- h-MgO: DFT-HSE06 calculated min. direct gap 4.829 eV [expt.: MgO (Fm-3m): band gap 7.8 eV (direct)]